wurtzite zinc oxide [P6_3mc], substitutional Ag on the Zn site, charge +1, spin 1, about Cs symmetry, nucleus: Zn with 4 O at 1.95 to 1.99 Å, 3.17 Å from the atom with the most spin, mean of 2 alike by DD-PBE0 on HSE06 geometries (remark: the isotropic part lacks core polarization) -> ⁶⁷Zn Fermi contact parameter a -4.23 MHz, Zn-67 anisotropic HFCC A_dip (A∥ = A_iso + 2A_dip) -0.60 MHz